DFT results

CuSbSe (space group P2₁3), Sn_Sb, sublattice concentration 1/8 by r²SCAN => cell parameter a 6.300 Å, average distance from the dopant site to its 4 nearest neighbors 2.723 Å, atomic volume change ΔΩ/Ω_0 -0.156 %
ζ-niobium pentoxide, Y_Nb, 12.5% Y-doped by r²SCAN => cell parameter a 12.93 Å, unit cell dimension b 4.947 Å, cell parameter along the c axis 5.711 Å, average distance from the dopant site to its 6 nearest neighbors 2.237 Å, atomic volume change ΔΩ/Ω_0 3.978 %
Mo6GaSi (space group Pm-3), Nb substituting for Mo, 1 in 24 by r²SCAN => cell parameter a 4.920 Å, average distance from the dopant site to its 14 nearest neighbors 2.868 Å, atomic volume change ΔΩ/Ω_0 0.495 %
Y₂Au₄ZnGa₃ (space group C222) by r²SCAN => cell parameter a 6.085 Å, unit cell dimension b 6.115 Å, cell parameter along the c axis 10.49 Å